First-principles data

r²SCAN gives Al2Cu2Li5 in P-3m1, no. 164 a shear modulus μ of 30 GPa and a modulus of elasticity of 73 GPa. r2SCAN+D4 predicts that GaCuCl4 in P-42c, no. 112 has a shear modulus μ of 9 GPa and a modulus of elasticity of 22 GPa.